Calculations on S substituting for Cu at the coincidence interface of Al-terminated θ-CuAl₂(001) with TiN(001) (one solute atom per 0.72 nm², with TiN strained 0.3% and 0.3% to fit a 1:4 surface-cell match at 0° rotation) with GGA-PBEsol (remark: not checked against measurements; an idealized interface, with no sites tried inside the TiN; the solute relaxes over 1 Å off that site) yield a segregation energy from its most stable form, off the lattice sites beside an empty Cu site, in bulk CuAl2 (negative if bound) (most stable site) of -0.68 eV.